Formula	Space group	System	Theory	Remark	¹⁷O principal hyperfine coupling constant (smallest in magnitude) [MHz]	Intermediate-magnitude principal value of the ¹⁷O hyperfine tensor [MHz]	¹⁷O A-tensor eigenvalue of largest magnitude [MHz]	Core-polarisation term of the isotropic ¹⁷O HFCC [MHz]
orthorhombic hafnium oxide	#29	Sr$_\text{Hf}$-Sr$_\text{Hf}$ pair, charge 0, spin 1, about C1 symmetry, nucleus: O with 2 Hf at 2.02 to 2.07 Å, 1 O at 2.23 Å and 1 Sr at 2.57 Å, 3.14 Å from the atom with the most spin	hybrid DFT (HSE06)	the electron may be partly the host's own	14.6	15.2	-107	34.9